First-principles data

RPBE predicts that diffusion of the pair of substitutional Si and a vacancy on Ni sites along the Σ7 (321)[-111] symmetric tilt grain boundary in CsCl-type NiAl (remark: not checked against measurements; a path might leave an antisite behind; the defect's lowest form includes an antisite, and might come apart) has a migration barrier in the easiest direction minus the bulk's of -0.33 eV and a migration barrier in the easiest direction minus the bulk's, plus the segregation energy of -1.47 eV.
PBEsol gives diffusion of the Si self-interstitial along the coincidence interface of B20 CoSi(001) with Ru(0001) (5:15 surface unit cells, twist angle 11.6°, in-plane strain in Ru of 2.5% and -1.4%) (remark: the same calculation in r2SCAN missed its lab check; an idealized interface; not relaxed in its magnetic state; the defect's lowest form includes an antisite, and might come apart; the interface was relaxed in a higher electronic state) a migration barrier in the easiest direction minus the bulk's of 1.08 eV.